Simulation summary

rhombohedral TiP3TeO12 (R3c) was studied in r²SCAN, where its V_zz at the Te nucleus equals 1.29 ×10²¹ V/m² and its Te quadrupolar asymmetry parameter η_Q equals 0.00.